Calculated properties

aluminum arsenide/AlGaAs (37.5% Al) interface, pseudomorphic on GaAs(110); HSE06 + spin-orbit coupling; ΔEc (Al0.375Ga0.625As relative to AlAs): 0.206 eV; ΔEv (AlAs relative to Al0.375Ga0.625As): -0.364 eV; calculated Eg(AlAs): 1.97 eV; calculated Eg(Al0.375Ga0.625As): 1.81 eV
CaFI/tungsten diselenide vdW heterojunction; r2SCAN+rVV10 with HSE06 band edges (remark: this method failed a lab check: barrier for holes); ΔEv (WSe2 relative to CaFI): 1.80 eV
IrSi on Ge(110); r²SCAN; interface energy: 1.05 J/m^2
Immm Rb2PtS2(013) on P-4m2 AlGaAs2(100) [zincblende (110)], fit 4; r2SCAN+rVV10; work of separation: 0.651 J/m^2; closest atomic contact across the interface: 2.34 Å; interfacial dipole energy: -1.48 eV
alpha-quartz-type gallium arsenate in P3121, trigonal; HSE06; calculated smallest direct gap: 5.49 eV; calculated band-gap energy (incl. SOC): 5.41 eV
tungsten sulfoselenide/Mo0.5W0.5S2 vdW heterojunction; HSE06 with r2SCAN's spin-orbit shift; calculated Eg(Mo0.5W0.5S2): 2.05 eV; calculated Eg(WSeS): 1.90 eV
tantalum nitride (10-10) (P-6m2) grown on orthorhombic nickel monosilicide (111); r2SCAN+rVV10; work of separation: 2.28 J/m^2; closest atomic contact across the interface: 1.79 Å; ΔΦ (TaN relative to NiSi): 0.902 eV
ZrSi on amorphous ZrO2; r2SCAN with HSE06 band edges (remark: a learned potential made the glass; doubtful); hole barrier height: 4.17 eV
α-Ta (110) grown on cubic gallium phosphide (110); r2SCAN+rVV10; closest atomic contact across the interface: 2.44 Å; interfacial dipole energy: 0.327 eV
cubic cadmium sulfide (110) grown on monoclinic HgCdO2 (11-1); r2SCAN+rVV10; work of separation: 0.607 J/m^2; closest atomic contact across the interface: 2.28 Å; interfacial dipole energy: 0.569 eV
MoSi2 on BAs(001); r²SCAN; interface energy: 1.42 J/m^2
Im-3m Ta(110) on I4/mmm Ba2ZnN2(001), fit 3; r2SCAN+rVV10 (remark: this method failed a lab check: work of separation); work of separation: 2.24 J/m^2